Computed values

Q: What does r2SCAN give for the (01-12) surface of CsBrF6 (R-3)?
A: The surface energy is 0.1 J/m².

Q: What does r2SCAN give for the (011) cementite-type Fe3B surface?
A: The surface energy is 2.6 J/m².

Task: estimate the r2SCAN result for a (100) slab of Fe2CoSn intermetallic (F-43m).
Answer: surface energy 1.1 J/m²

Task: estimate the r2SCAN result for the (11-21) surface of CaAgAs (P-62m).
Answer: surface energy 0.8 J/m²

Q: What does r2SCAN give for a (221) slab of V6NiGa intermetallic (Pm-3)?
A: The surface energy is 2.6 J/m².

Task: estimate the r2SCAN result for a (111) slab of CoPt3O6 (cobalt platinum oxide) (Cmmm).
Answer: surface energy 1.6 J/m²

Q: What does r2SCAN give for a (101) slab of Ca2Pd2Ge (calcium palladium germanide) (Fdd2)?
A: The surface energy is 1.0 J/m².

Task: estimate the r2SCAN+U result for the (120) monoclinic NiWO4 surface.
Answer: surface energy 1.0 J/m²

Q: What does r2SCAN give for the (012) B surface (Pnnm) (remark: perhaps lowered by a distortion)?
A: The surface energy is 2.5 J/m².

Q: What does r2SCAN give for a (0001) slab of Mg3Al intermetallic (P6_3/mmc)?
A: The surface energy is 0.6 J/m².

Q: What does r2SCAN give for a (01-15) slab of Hf3ZrC2 (hafnium zirconium carbide) (R-3m)?
A: The surface energy is 2.4 J/m².

Task: estimate the r2SCAN result for a (001) slab of MgHgSn2P4 (magnesium mercury tin phosphide) (I-4).
Answer: surface energy 0.7 J/m²

Task: estimate the r2SCAN result for the (100) surface of BaLa2S4 (I-42d) (another cut) (remark: may be polar).
Answer: surface energy 0.9 J/m²

Q: What does r2SCAN give for the (10-17) LN-type ZnSnO3 surface?
A: The surface energy is 1.6 J/m².

Q: What does PBEsol give for a (301) slab of RhCu8 intermetallic (I4/mmm)?
A: The surface energy is 1.7 J/m².

Task: estimate the r2SCAN result for the (10-10) Ti4GeN3 surface (P6_3/mmc).
Answer: surface energy 1.8 J/m²

Q: What does r2SCAN+rVV10 give for a (311) slab of HgCo2S4 (mercury cobalt sulfide) (Fd-3m) (ISPIN = 1)?
A: The surface energy is 1.1 J/m².

Q: What does r2SCAN+rVV10 give for a (0001) slab of Rb6Au2Se (rubidium gold selenide) (R-3m)?
A: The surface energy is 0.1 J/m².

Q: What does r2SCAN give for the (100) Ruddlesden-Popper Sr2SnO4 surface (I4/mmm)?
A: The surface energy is 1.0 J/m².

Task: estimate the PBEsol result for the (001) surface of La3Ge (P42/n).
Answer: surface energy 0.9 J/m²

Task: estimate the r2SCAN+rVV10 result for a (102) slab of LiCaAs (lithium calcium arsenide) (Pnma).
Answer: surface energy 1.0 J/m²

Q: What does r2SCAN give for a (21-31) slab of Hf2Ta2Al3 intermetallic (P6/mmm)?
A: The surface energy is 2.2 J/m².

Q: What does r2SCAN give for the (100) Li2SbS3 surface (P-1)?
A: The surface energy is 0.3 J/m².

Q: What does r2SCAN give for a (110) slab of CaPtSi3 (calcium platinum silicide) (I4mm)?
A: The surface energy is 1.1 J/m².